DFT results

SiH2Cl(ads) on Si-terminated t-WSi2(112) (F precoverage = 14.5 nm⁻²), supercell area of 1.24 nm² by optB88-vdW//rev-vdW-DF2 (remark: the same calculation in rev-vdW-DF2 missed its lab check on clean surfaces; the surface itself rearranges; the layer rearranges into a lower form than its reference; the layer has a lower arrangement that the search missed; may include a further rebuilding of the surface) -> formation energy relative to SiH4(g), HCl(g) and H2(g) -0.71 eV, change in E_ads with respect to the pristine surface (positive = less strongly bound) 1.05 eV
a-InGaZnO (In:Ga:Zn = 5:1:6), In atom (bonded to 6 O; 3.83 Å from the defect) at interstitial H (charge -1; as H on metal; nearest metals Zn at 1.7 Å, In at 1.9 Å, Zn at 2.2 Å, Zn at 3.3 Å and In at 3.5 Å) by HSE06 on r2SCAN geometries (remark: such values missed their lab check, which had only other elements; a learned potential made the glass; usually not the lowest form at this charge) -> ¹¹⁵In NMR quadrupolar coupling parameter C_Q -215 MHz
bare Co(0001), ordered monolayer of the amine C10H6F17N (R-NH2 → RNH2*, R = 1H,1H,2H,2H-perfluorodecyl), 3.17 molecules per nm², 1 per cell by rev-vdW-DF2 (remark: not checked against measurements; uncertain by about 0.2 μB) -> adsorption-induced change in the spin magnetic moment of the ferromagnetic slab -0.3 μB per molecule
O/H:Ge(100)-(2×1) (one H on every dimer atom, 0.8 O nm⁻²), 1.28 nm² supercell by HSE06//r2SCAN+rVV10 (remark: r2SCAN+rVV10 missed its lab check on level shifts) -> change in the vacuum level from the unmodified surface, with potentials aligned deep in the slab 0.03 eV